Relaxed structures from a DFT study of Si on As's site at the Al core of the 30° Shockley partial in AlAs (F-43m)

They can include metastable forms and reference structures, such as a clean host or a free molecule. Learned potentials proposed many of the starting structures, and made any amorphous part.

The defect in the dipole's cell (Al288As287Si, charge +1), relaxed in r2SCAN:
576
Lattice="21.4726 -19.6914 0.9582 20.3661 19.6914 -0.876 0 0 16.0645" pbc="T T T"
As 12.515 9.409 -0.37
Al 14.847 10.231 -0.257
Al 28.768 10.235 -0.317
As 17.217 6.141 -0.203
As 24.184 6.132 -0.167
Al 19.54 6.953 -0.168
Al 26.489 6.958 -0.217
As 19.513 9.41 -0.189
As 26.463 9.41 -0.232
Al 21.831 10.224 -0.182
As 14.874 12.698 -0.242
As 21.834 12.683 -0.153
Al 17.206 13.508 -0.164
Al 24.147 13.5 -0.181
As 21.943 2.854 -0.082
Al 17.287 3.687 -0.133
Al 24.248 3.677 -0.099
As 17.277 15.972 -0.083
As 24.171 15.958 -0.109
Al 19.608 16.804 -0.056
Al 15.242 0.416 0.042
Al 22.074 0.398 0.041
As 12.996 -0.461 0.128
Al 26.89 -2.882 0.246
Al 13.018 -2.923 0.28
As 29.341 -6.958 0.387
As 31.687 -3.618 0.41
Al 10.744 -6.306 0.462
Al 31.677 -6.105 0.479
As 10.78 -3.896 0.468
As 8.403 -7.016 0.588
Al 6.102 -2.9 0.705
Al 34.04 -2.84 0.803
As 6.148 -0.428 0.842
Al 3.909 0.444 0.945
As 41.259 -0.42 1.041
Al 38.958 0.414 1.095
As 34.186 -0.374 1.165
As 4.237 2.886 1.198
Al 6.598 3.687 1.268
As 6.655 6.146 1.371
Al 34.541 3.766 1.47
As 34.586 6.209 1.507
As 32.235 3.026 1.644
Al 9.002 6.933 1.555
Al 11.349 10.256 1.614
As 11.442 2.818 1.666
As 13.709 6.134 1.712
Al 29.944 7.023 1.672
As 29.937 9.463 1.678
As 9.598 -0.614 1.754
Al 13.766 3.677 1.788
As 20.707 6.133 1.848
As 27.656 6.155 1.785
Al 23.021 6.95 1.841
Al 16.039 6.954 1.791
As 16.022 9.414 1.762
As 22.992 9.406 1.823
Al 18.349 10.228 1.817
Al 25.303 10.223 1.785
As 18.365 12.689 1.845
As 25.298 12.678 1.811
As 18.46 2.861 1.899
As 25.412 2.859 1.916
Al 20.775 3.677 1.915
Al 27.704 3.7 1.864
Al 20.687 13.509 1.865
As 20.742 15.97 1.944
Al 23.06 16.804 1.926
As 30.073 -0.437 1.976
Al 25.544 0.403 2.048
As 16.311 -0.415 2.105
As 23.247 -0.425 2.062
Al 11.788 0.405 2.054
Al 18.615 0.409 2.063
As 18.757 -16.817 2.19
Al 21.077 -15.984 2.155
As 21.144 -13.526 2.239
As 21.074 -3.693 2.188
Al 16.441 -2.871 2.212
Al 23.389 -2.881 2.198
Al 16.531 -12.681 2.301
Al 23.469 -12.707 2.25
As 16.532 -10.229 2.328
As 23.491 -10.247 2.281
Al 18.848 -9.418 2.283
Al 25.821 -9.435 2.326
As 18.822 -6.962 2.268
As 25.811 -6.974 2.301
Al 14.183 -6.161 2.349
Al 21.14 -6.15 2.254
As 14.142 -3.704 2.308
As 28.092 -3.697 2.288
Al 30.417 -2.854 2.332
Al 32.206 0.669 2.297
Al 28.141 -6.158 2.371
Al 9.565 -3.014 2.393
As 30.497 -10.281 2.471
Al 11.893 -9.442 2.463
As 11.881 -6.997 2.494
As 32.841 -6.956 2.523
Al 7.24 -6.206 2.609
Al 35.182 -6.166 2.717
As 7.255 -3.756 2.663
Al 7.497 0.415 2.731
As 35.241 -3.698 2.795
Al 37.594 -2.891 2.889
As 2.838 -0.423 2.96
Al 0.548 0.421 3.008
As 37.808 -0.431 3.083
Al 35.512 0.383 3.158
As 7.819 2.823 3.262
As 35.666 2.861 3.424
Al 33.432 7.009 3.535
Al 10.189 3.591 3.606
As 10.182 6.073 3.592
As 12.515 9.41 3.645
Al 31.136 3.832 3.688
As 31.104 6.262 3.667
Al 12.512 6.935 3.697
Al 28.775 10.253 3.702
As 14.946 2.854 3.835
As 28.887 2.864 3.849
As 17.212 6.133 3.815
As 24.189 6.138 3.849
Al 19.536 6.95 3.849
Al 26.494 6.969 3.796
As 19.514 9.409 3.828
As 26.469 9.422 3.785
Al 14.848 10.227 3.759
Al 21.834 10.228 3.834
As 14.871 12.694 3.777
Al 24.162 13.512 3.835
As 21.948 2.858 3.935
Al 17.277 3.676 3.888
Al 24.251 3.681 3.915
As 21.846 12.69 3.863
Al 17.203 13.505 3.855
As 17.263 15.968 3.938
As 24.218 15.976 3.906
Al 28.994 0.388 4.02
Al 19.593 16.8 3.963
As 19.799 -0.419 4.068
As 26.697 -0.425 4.08
Al 15.088 0.408 4.08
Al 22.097 0.404 4.061
As 22.223 -16.81 4.156
Al 17.606 -15.986 4.212
Al 24.555 -15.982 4.171
As 17.608 -3.695 4.217
As 24.573 -3.699 4.224
Al 19.913 -2.874 4.188
As 12.75 -0.428 4.191
As 17.671 -13.524 4.29
As 24.628 -13.523 4.261
Al 19.989 -12.701 4.255
Al 26.963 -12.708 4.328
As 20.003 -10.242 4.287
As 26.997 -10.244 4.348
Al 15.378 -9.421 4.348
Al 22.326 -9.426 4.286
As 15.355 -6.97 4.341
As 22.308 -6.967 4.269
Al 24.634 -6.158 4.296
Al 17.665 -6.149 4.279
Al 12.959 -2.881 4.3
Al 26.895 -2.879 4.263
As 13.07 -10.245 4.438
As 29.346 -6.952 4.404
As 31.705 -3.595 4.395
Al 29.334 -9.429 4.455
Al 10.688 -6.142 4.487
Al 31.677 -6.091 4.495
As 10.645 -3.654 4.499
As 8.394 -6.989 4.607
Al 6.175 -2.9 4.717
Al 34.084 -2.869 4.807
As 6.431 -0.434 4.811
Al 4.089 0.414 4.934
Al 32.286 0.668 4.902
As 41.222 -0.426 5.072
Al 38.936 0.416 5.123
As 34.428 -0.448 5.204
As 4.265 2.87 5.205
Al 6.614 3.677 5.266
As 6.663 6.14 5.376
Al 34.577 3.771 5.454
As 34.599 6.214 5.519
Al 9.006 6.933 5.565
Al 11.348 10.259 5.628
As 11.397 2.787 5.706
As 32.292 3.003 5.661
As 13.697 6.115 5.73
Al 29.944 7.025 5.688
As 29.937 9.464 5.698
Al 13.742 3.651 5.812
Al 27.71 3.697 5.834
As 27.658 6.154 5.795
Al 16.03 6.944 5.808
As 16.019 9.406 5.778
As 22.99 9.406 5.84
Al 18.346 10.224 5.832
Al 25.301 10.22 5.801
As 25.292 12.673 5.833
As 18.463 2.862 5.913
As 25.417 2.859 5.927
Al 20.777 3.679 5.929
As 20.707 6.134 5.864
Al 23.021 6.95 5.855
As 18.366 12.686 5.86
Al 20.689 13.508 5.878
Al 23.066 16.809 5.928
As 30.299 -0.361 6.024
Al 18.626 0.409 6.049
As 20.748 15.97 5.951
As 16.329 -0.421 6.06
As 23.25 -0.423 6.091
Al 25.55 0.403 6.071
As 18.752 -16.814 6.202
Al 21.072 -15.981 6.172
As 21.078 -3.691 6.209
Al 16.441 -2.875 6.212
Al 23.395 -2.879 6.214
As 21.143 -13.522 6.255
Al 16.542 -12.676 6.312
Al 23.467 -12.697 6.267
As 16.536 -10.225 6.349
As 23.495 -10.238 6.297
Al 18.852 -9.415 6.301
Al 25.826 -9.424 6.346
As 18.824 -6.959 6.29
As 25.823 -6.961 6.318
Al 14.187 -6.166 6.348
Al 21.142 -6.148 6.273
As 14.142 -3.711 6.285
As 28.125 -3.671 6.295
Al 30.456 -2.813 6.333
Al 11.658 0.389 6.273
Al 11.893 -9.445 6.443
As 11.883 -7.002 6.44
Al 28.156 -6.14 6.391
As 30.498 -10.281 6.486
As 32.837 -6.952 6.536
Al 7.234 -6.216 6.64
Al 9.537 -3.01 6.633
Al 35.183 -6.178 6.741
As 7.232 -3.771 6.719
As 35.24 -3.713 6.825
Al 37.591 -2.895 6.916
As 2.864 -0.414 6.912
Al 0.565 0.421 6.99
Al 7.365 0.441 6.954
As 37.813 -0.432 7.138
Al 35.546 0.442 7.19
As 9.538 -0.605 7.254
As 7.779 2.859 7.298
As 35.688 2.895 7.436
Al 33.434 7.025 7.538
Al 10.166 3.608 7.636
As 10.174 6.085 7.61
Al 31.115 3.791 7.65
As 31.119 6.228 7.674
Al 12.509 6.936 7.711
As 12.515 9.408 7.655
Al 28.768 10.235 7.722
As 14.967 2.857 7.848
As 17.216 6.142 7.831
Al 26.49 6.957 7.807
As 19.512 9.411 7.845
As 26.463 9.409 7.8
Al 14.848 10.226 7.777
As 14.876 12.691 7.799
As 28.863 2.898 7.855
Al 17.285 3.688 7.9
Al 24.25 3.678 7.925
As 24.184 6.134 7.865
Al 19.538 6.954 7.864
Al 21.83 10.226 7.851
As 21.833 12.684 7.881
Al 17.208 13.504 7.871
Al 24.146 13.501 7.852
As 24.17 15.959 7.925
Al 29.048 0.452 7.979
As 21.945 2.855 7.95
As 17.283 15.968 7.952
Al 19.613 16.803 7.978
As 19.768 -0.415 8.09
As 26.76 -0.419 8.078
Al 15.239 0.416 8.075
Al 22.078 0.4 8.08
As 22.228 -16.811 8.165
Al 17.633 -15.975 8.232
Al 24.562 -15.984 8.176
As 17.593 -3.687 8.235
As 24.587 -3.69 8.235
Al 19.905 -2.87 8.204
As 12.994 -0.461 8.16
As 17.679 -13.517 8.307
As 24.631 -13.525 8.269
Al 19.996 -12.696 8.273
Al 26.968 -12.718 8.339
As 20.01 -10.238 8.304
Al 22.331 -9.422 8.304
As 22.316 -6.963 8.285
Al 24.642 -6.15 8.312
Al 17.655 -6.144 8.296
Al 13.017 -2.922 8.313
Al 26.915 -2.88 8.275
As 26.998 -10.251 8.362
Al 15.37 -9.414 8.363
As 15.341 -6.961 8.359
As 29.343 -6.954 8.424
As 31.676 -3.606 8.401
As 13.052 -10.219 8.452
Al 29.333 -9.432 8.473
Al 10.743 -6.306 8.495
Al 31.676 -6.101 8.521
As 10.779 -3.895 8.501
As 8.402 -7.015 8.625
Al 6.102 -2.899 8.739
Al 34.041 -2.914 8.827
As 6.148 -0.428 8.877
Al 3.909 0.444 8.982
As 34.317 -0.434 9.147
As 41.269 -0.423 9.09
Al 38.973 0.416 9.149
As 4.235 2.886 9.232
Al 6.597 3.686 9.3
As 6.654 6.144 9.404
Al 34.604 3.783 9.464
As 34.593 6.219 9.526
Al 32.242 0.66 9.56
Al 9 6.933 9.587
Al 11.349 10.256 9.64
As 11.441 2.819 9.698
As 32.28 3.041 9.675
As 13.707 6.136 9.744
Al 29.952 7.007 9.697
As 29.942 9.45 9.713
As 9.597 -0.614 9.786
Al 13.765 3.679 9.819
As 27.658 6.157 9.812
Al 16.037 6.956 9.825
As 16.02 9.415 9.799
Al 25.302 10.223 9.816
As 25.298 12.678 9.843
As 18.458 2.862 9.93
As 25.413 2.857 9.94
Al 20.773 3.679 9.945
Al 27.696 3.706 9.861
As 20.705 6.135 9.88
Al 23.019 6.952 9.871
As 22.99 9.407 9.855
Al 18.347 10.228 9.851
As 18.363 12.689 9.881
Al 20.685 13.508 9.899
As 20.741 15.969 9.98
Al 23.06 16.803 9.961
As 16.308 -0.415 10.137
As 23.272 -0.422 10.091
As 30.177 -0.417 10.063
Al 11.787 0.406 10.087
Al 18.611 0.41 10.094
Al 25.578 0.402 10.069
As 18.764 -16.813 10.224
Al 21.084 -15.982 10.19
As 21.085 -3.689 10.218
Al 16.44 -2.871 10.244
Al 23.404 -2.879 10.226
As 21.146 -13.523 10.272
Al 16.544 -12.676 10.327
Al 23.472 -12.704 10.283
As 23.495 -10.243 10.313
Al 18.852 -9.415 10.314
As 18.826 -6.959 10.3
As 25.82 -6.965 10.333
Al 21.145 -6.147 10.285
As 14.141 -3.705 10.34
As 28.119 -3.675 10.306
As 16.535 -10.226 10.358
Al 25.824 -9.428 10.36
Al 14.183 -6.163 10.381
Al 28.153 -6.144 10.415
Al 9.565 -3.014 10.426
Al 30.485 -2.893 10.421
As 30.496 -10.284 10.505
Al 11.895 -9.446 10.493
As 11.881 -7.001 10.527
As 32.835 -6.968 10.555
Al 7.239 -6.204 10.643
As 7.255 -3.755 10.696
Al 35.169 -6.165 10.751
As 35.244 -3.695 10.838
Al 7.499 0.416 10.764
Al 37.586 -2.9 10.917
As 2.839 -0.424 10.999
As 37.764 -0.427 11.125
Al 0.549 0.42 11.053
Al 35.494 0.462 11.195
As 7.819 2.824 11.294
As 35.676 2.908 11.458
Al 10.189 3.592 11.639
As 10.182 6.073 11.625
Al 33.442 7.001 11.563
Al 31.086 3.794 11.709
As 31.118 6.224 11.694
Al 12.512 6.939 11.729
As 12.512 9.412 11.677
Al 28.775 10.25 11.731
As 17.211 6.134 11.848
Al 26.491 6.969 11.823
As 26.468 9.421 11.814
Al 14.842 10.236 11.794
As 14.862 12.704 11.816
As 14.945 2.856 11.867
As 28.843 2.892 11.881
Al 17.276 3.676 11.92
Al 24.247 3.683 11.939
As 24.187 6.138 11.878
Al 19.535 6.95 11.882
As 19.513 9.409 11.861
Al 21.833 10.228 11.867
As 21.845 12.689 11.896
Al 17.195 13.509 11.888
Al 24.161 13.51 11.867
As 24.218 15.975 11.939
As 21.946 2.857 11.962
As 17.256 15.974 11.972
Al 19.587 16.8 11.996
As 19.799 -0.42 12.094
As 26.733 -0.429 12.106
Al 15.086 0.409 12.112
Al 22.097 0.402 12.08
Al 29.008 0.45 12.062
As 22.222 -16.812 12.193
Al 17.632 -15.972 12.248
Al 24.555 -15.983 12.206
As 17.61 -3.696 12.248
Al 19.917 -2.875 12.217
As 12.748 -0.428 12.223
As 17.674 -13.514 12.324
As 24.625 -13.526 12.294
Al 19.994 -12.696 12.288
As 20.005 -10.237 12.32
Al 22.328 -9.423 12.318
As 22.311 -6.964 12.301
Al 17.665 -6.151 12.31
Al 24.638 -6.155 12.328
As 24.585 -3.694 12.255
Al 12.958 -2.881 12.333
Al 26.918 -2.893 12.292
Al 26.959 -12.713 12.36
As 26.991 -10.252 12.38
Al 15.378 -9.425 12.379
As 15.355 -6.974 12.372
As 29.346 -6.967 12.437
Si 31.693 -3.611 12.434
As 13.069 -10.253 12.468
Al 29.325 -9.431 12.487
Al 10.689 -6.145 12.518
Al 31.673 -6.048 12.528
As 10.646 -3.656 12.531
As 8.395 -6.991 12.638
Al 6.175 -2.899 12.75
Al 33.992 -2.911 12.84
As 6.434 -0.434 12.844
Al 4.093 0.413 12.968
As 41.196 -0.424 13.106
As 34.314 -0.418 13.18
Al 38.903 0.419 13.167
As 4.267 2.869 13.239
Al 6.615 3.677 13.299
As 6.663 6.139 13.408
Al 34.593 3.777 13.508
As 34.59 6.215 13.56
Al 9.005 6.934 13.597
Al 32.245 0.654 13.702
As 11.398 2.788 13.738
As 32.267 3.041 13.71
Al 29.944 7.014 13.717
As 29.938 9.455 13.721
Al 11.35 10.261 13.665
Al 13.742 3.654 13.845
As 13.695 6.118 13.764
As 27.651 6.162 13.826
Al 16.029 6.946 13.84
As 16.016 9.409 13.81
Al 25.301 10.218 13.833
As 18.464 2.861 13.943
Al 27.681 3.712 13.892
As 20.708 6.133 13.895
Al 23.021 6.949 13.887
As 22.99 9.404 13.871
Al 18.344 10.226 13.865
As 18.364 12.688 13.89
As 25.293 12.671 13.865
Al 20.686 13.508 13.909
As 25.4 2.858 13.955
Al 20.778 3.677 13.96
As 20.745 15.97 13.983
Al 23.064 16.809 13.96
As 16.329 -0.422 14.09
As 23.241 -0.427 14.108
As 30.161 -0.421 14.113
Al 18.626 0.408 14.077
Al 25.535 0.402 14.087
As 18.746 -16.813 14.244
Al 21.07 -15.982 14.208
As 21.078 -3.693 14.24
Al 16.441 -2.876 14.243
Al 23.395 -2.883 14.243
As 21.139 -13.523 14.289
Al 23.464 -12.699 14.3
As 23.491 -10.241 14.33
Al 18.849 -9.417 14.334
As 18.822 -6.961 14.322
Al 21.141 -6.15 14.304
As 14.142 -3.713 14.317
As 28.101 -3.679 14.348
Al 11.659 0.39 14.306
Al 16.54 -12.678 14.35
As 16.532 -10.227 14.382
Al 25.821 -9.429 14.376
As 25.817 -6.967 14.351
Al 14.186 -6.168 14.38
Al 28.151 -6.148 14.413
Al 30.467 -2.909 14.358
As 30.498 -10.283 14.516
Al 11.894 -9.451 14.476
As 11.883 -7.007 14.471
As 32.835 -6.964 14.566
Al 7.234 -6.217 14.67
Al 9.537 -3.01 14.664
Al 35.164 -6.152 14.776
As 7.232 -3.771 14.751
As 35.226 -3.678 14.861
As 2.861 -0.415 14.94
Al 37.572 -2.891 14.95
Al 0.562 0.42 15.015
Al 7.368 0.442 14.986
As 37.733 -0.421 15.161
As 9.54 -0.605 15.287
Al 35.446 0.454 15.275
As 7.781 2.859 15.331
As 35.664 2.903 15.498
As 10.175 6.085 15.643
Al 33.427 7.021 15.59
Al 10.167 3.609 15.669
Al 31.079 3.803 15.75
As 31.106 6.238 15.709
Al 12.51 6.938 15.747
As 14.969 2.857 15.88
As 28.83 2.899 15.896
As 19.765 -0.417 16.118
As 26.686 -0.425 16.107
Al 28.952 0.452 16.061
As 22.228 -16.812 16.198
Al 24.562 -15.985 16.208
Al 19.903 -2.872 16.234
Al 17.616 -15.977 16.272
As 17.671 -13.519 16.344
As 24.63 -13.526 16.301
Al 19.99 -12.699 16.307
As 20.004 -10.241 16.337
Al 22.326 -9.426 16.336
As 22.309 -6.968 16.318
Al 24.633 -6.158 16.343
Al 17.654 -6.146 16.328
As 17.592 -3.689 16.266
As 24.568 -3.698 16.275
Al 26.967 -12.72 16.37
As 26.997 -10.254 16.393
Al 15.367 -9.416 16.398
As 15.339 -6.962 16.392
As 13.049 -10.221 16.487
Al 29.332 -9.434 16.5
